First-principles data

## clean Ru(0001) surface, reaction OctPO3H2 → C8H18O3P* + H* (by O-H scission; OctPO3H2 = octylphosphonic acid), 1.57 nm² cell
r²SCAN+rVV10 results
remark: crowded by its periodic images
O–H separation at the saddle point for the bond that breaks: 1.24 Å
lower bound on ν_imag of the transition state: 1160 cm-1
ΔZPE‡ relative to the separated reactants: -0.27 eV

## H-terminated Si(111) (one H per surface Si atom), ordered monolayer of the alkyne C10H18 (Si-H* + R-C≡CH → Si-CH=CHR*, R = octyl), 3.91 molecules per nm², 2 per cell
rev-vdW-DF2 results
remark: not checked against measurements
SAM formation energy per molecule vs the unfunctionalized surface and gas-phase precursor (negative if exothermic): -2.64 eV
monolayer formation energy per unit area from the uncoated surface and the gas (negative if favourable): -10.3 eV/nm²

## reactant complex of the gas-phase reaction HN(CH3)2 + SiF(OSiH3)3 → HF + Si(OSiH3)3(N(CH3)2), singlet; second reactant: a molecular model of a fluoride; surface modeled: silica
PBE0-D3(BJ)//ωB97X-D3(BJ) results
remark: not checked against measurements
H − H(separated reactants) at 298 K: -32.2 kJ mol⁻¹

## the gas-phase dissociative ionization e⁻ + CHF2O → COF2⁺ + H + 2 e⁻, parent molecule: difluoromethoxy radical
r²SCAN-D4//ωB97X-D3(BJ) results
remark: not checked against measurements
reaction threshold energy from thermochemistry at 0 K: 12.92 eV